{"compound": "La4Ag3In2", "space_group": "C2/m", "method": "r²SCAN", "minimum Ag–Ag interatomic distance [Å]": 2.76, "distance between the nearest lanthanum and silver atoms [Å]": 3.08, "distance between the nearest silver and indium atoms [Å]": 3.13}
{"compound": "C28H18N4O2", "space_group": "P-1, #2", "method": "r2SCAN+rVV10", "distance between the nearest carbon and hydrogen atoms [Å]": 1.08, "distance between the nearest carbon and nitrogen atoms [Å]": 1.16, "distance between the nearest carbon and oxygen atoms [Å]": 1.35, "minimum C–C interatomic distance [Å]": 1.36}
{"compound": "RaYF5", "space_group": "C2/c", "method": "r²SCAN", "distance between the nearest yttrium and fluorine atoms [Å]": 2.24, "distance between the nearest radium and fluorine atoms [Å]": 2.74}
{"compound": "YSc2", "space_group": "Cmcm, #63", "method": "r²SCAN", "minimum Sc–Sc interatomic distance [Å]": 3.38, "distance between the nearest yttrium and scandium atoms [Å]": 3.38}
{"compound": "HfCoBN", "space_group": "P4/nmm, #129", "method": "r²SCAN", "distance between the nearest boron and nitrogen atoms [Å]": 1.52, "distance between the nearest cobalt and boron atoms [Å]": 2.02, "distance between the nearest hafnium and nitrogen atoms [Å]": 2.21}
{"compound": "K2ThPuSe4", "space_group": "P2/m, #10", "method": "r2SCAN+rVV10", "distance between the nearest thorium and selenium atoms [Å]": 2.91, "distance between the nearest plutonium and selenium atoms [Å]": 2.99, "distance between the nearest potassium and selenium atoms [Å]": 3.26}
{"compound": "Ti6RhGe2", "space_group": "P-62m, #189", "method": "r²SCAN", "distance between the nearest titanium and rhodium atoms [Å]": 2.50, "distance between the nearest titanium and germanium atoms [Å]": 2.70}
{"compound": "Co3Ge2", "space_group": "P-6m2, #187", "method": "r²SCAN", "distance between the nearest cobalt and germanium atoms [Å]": 2.26, "minimum Co–Co interatomic distance [Å]": 2.32}
{"compound": "Ca2LaNi2Pt7", "space_group": "R-3m", "method": "r²SCAN", "distance between the nearest nickel and platinum atoms [Å]": 2.54, "minimum Pt–Pt interatomic distance [Å]": 2.68, "distance between the nearest lanthanum and nickel atoms [Å]": 3.11, "distance between the nearest calcium and platinum atoms [Å]": 3.13}
{"compound": "Zr5Pb3", "space_group": "P63/mcm, #193", "method": "r²SCAN", "minimum Zr–Zr interatomic distance [Å]": 2.93, "distance between the nearest zirconium and lead atoms [Å]": 2.95}
{"compound": "Cs2PtBr2Cl2", "space_group": "Pmm2, #25", "method": "r2SCAN+rVV10", "distance between the nearest platinum and chlorine atoms [Å]": 2.33, "distance between the nearest platinum and bromine atoms [Å]": 2.44, "distance between the nearest cesium and chlorine atoms [Å]": 3.49}
{"compound": "Hf2Ni3Si4", "space_group": "Cmce, #64", "method": "r²SCAN", "distance between the nearest nickel and silicon atoms [Å]": 2.27, "distance between the nearest hafnium and silicon atoms [Å]": 2.76}
{"compound": "ZrCo6Ge6", "space_group": "P6/mmm, #191", "method": "r²SCAN", "distance between the nearest cobalt and germanium atoms [Å]": 2.40, "minimum Ge–Ge interatomic distance [Å]": 2.45, "distance between the nearest zirconium and germanium atoms [Å]": 2.62}
{"compound": "SrFeNiAs2", "space_group": "I-4m2, #119", "method": "r²SCAN", "distance between the nearest iron and arsenic atoms [Å]": 2.37, "distance between the nearest nickel and arsenic atoms [Å]": 2.37, "distance between the nearest strontium and arsenic atoms [Å]": 3.30}
{"compound": "FeCoGaAl", "space_group": "I-4m2", "method": "r²SCAN", "distance between the nearest cobalt and gallium atoms [Å]": 2.51, "distance between the nearest iron and aluminum atoms [Å]": 2.51, "distance between the nearest iron and gallium atoms [Å]": 2.51}
{"compound": "Rb3BeH5", "space_group": "I4/mcm, #140", "method": "r²SCAN", "distance between the nearest beryllium and hydrogen atoms [Å]": 1.47, "distance between the nearest rubidium and hydrogen atoms [Å]": 2.80}
{"compound": "Ca2Ag5Ga5", "space_group": "Pmmm, #47", "method": "r²SCAN", "minimum Ga–Ga interatomic distance [Å]": 2.67, "distance between the nearest silver and gallium atoms [Å]": 2.69, "distance between the nearest calcium and silver atoms [Å]": 3.08}
{"compound": "MgRuBi", "space_group": "P4/nmm, #129", "method": "r²SCAN", "distance between the nearest magnesium and ruthenium atoms [Å]": 2.73, "distance between the nearest ruthenium and bismuth atoms [Å]": 2.78}
{"compound": "Rb3SrCd2F9", "space_group": "P-3m1, #164", "method": "r²SCAN", "distance between the nearest cadmium and fluorine atoms [Å]": 2.20, "distance between the nearest strontium and fluorine atoms [Å]": 2.35, "distance between the nearest rubidium and fluorine atoms [Å]": 3.06}
{"compound": "CaCr2O7", "space_group": "P21", "method": "r²SCAN", "distance between the nearest chromium and oxygen atoms [Å]": 1.57, "distance between the nearest calcium and oxygen atoms [Å]": 2.28}
{"compound": "C10H10Br6N2O2U", "space_group": "P-1, #2", "method": "r2SCAN+rVV10", "distance between the nearest nitrogen and hydrogen atoms [Å]": 1.02, "distance between the nearest hydrogen and carbon atoms [Å]": 1.08, "minimum C–C interatomic distance [Å]": 1.38, "distance between the nearest uranium and oxygen atoms [Å]": 1.78, "distance between the nearest carbon and bromine atoms [Å]": 1.88, "distance between the nearest hydrogen and bromine atoms [Å]": 2.66}
{"compound": "PbCeAg2Cl8", "space_group": "P2/m", "method": "r2SCAN+rVV10", "distance between the nearest silver and chlorine atoms [Å]": 2.64, "distance between the nearest cerium and chlorine atoms [Å]": 2.64, "distance between the nearest lead and chlorine atoms [Å]": 2.78}
{"compound": "La2AuIn8", "space_group": "P4/mmm, #123", "method": "r²SCAN", "distance between the nearest gold and indium atoms [Å]": 2.87, "minimum In–In interatomic distance [Å]": 3.12, "distance between the nearest lanthanum and indium atoms [Å]": 3.31}
{"compound": "NaAc2OsO6", "space_group": "P21/c, #14", "method": "r²SCAN", "distance between the nearest osmium and oxygen atoms [Å]": 1.97, "distance between the nearest sodium and oxygen atoms [Å]": 2.26, "distance between the nearest actinium and oxygen atoms [Å]": 2.50}